First-principles data

When fluorite AmO2 is calculated with HSE12 (remark: doubtful), the density of states within about 0.2 eV of the Fermi level is 0.403 states/eV per atom and the spin polarisation near the Fermi level is 100 %.

We ran DFT (PBEsol) on hexagonal Sc6Sn2As in #189 and found that its density of states within about 0.2 eV of the Fermi level is 1.442 states/eV per atom, its shear modulus (Hill average) is 43.15 GPa, its Young's modulus (Hill average) is 110.1 GPa, its elastic constant C11 is 147.1 GPa, its elastic constant C12 is 45.77 GPa and its elastic constant C13 is 65.90 GPa.

When orthorhombic Sc2MnCuGe4 in #38 is calculated with PBEsol+SOC, the density of states within about 0.2 eV of the Fermi level is 0.541 states/eV per atom, the largest spin moment on one atom is 1.187 μB and the largest orbital moment on one atom, in size is 0.030 μB.

We ran HSE06 hybrid DFT on tetragonal MnFe2Co in #139 (remark: doubtful: it relaxed to a cell whose proportions differ from the given one's by over 8%) and found that its density of states within about 0.2 eV of the Fermi level is 0.367 states/eV per atom, its spin polarisation near the Fermi level is -35.18 % and its largest spin moment on one atom is 3.953 μB.

We ran rVV10 on hexagonal FeCo4Pt in #191 and found that its density of states within about 0.2 eV of the Fermi level is 0.851 states/eV per atom, its spin polarisation near the Fermi level is -67.19 %, its largest spin moment on one atom is 2.719 μB, its magnetocrystalline anisotropy (positive for an easy axis) is -0.805 meV/atom, its magnetocrystalline anisotropy per volume (positive for an easy axis) is -10.52 MJ/m³ and its orbital moment of the most magnetic element is 0.061 μB.

We ran r2SCAN+rVV10 on Sn2S3Te in P3m1 and found that its density of states within about 0.2 eV of the Fermi level is 0.200 states/eV per atom.

We ran SCAN on tetragonal PdGe3P4 in #121 and found that its density of states within about 0.2 eV of the Fermi level is 0.036 states/eV per atom.

When TiMn2 in Fd-3m (spins tetrahedral) is calculated with DFT (PBEsol) (remark: doubtful), the density of states within about 0.2 eV of the Fermi level is 1.610 states/eV per atom.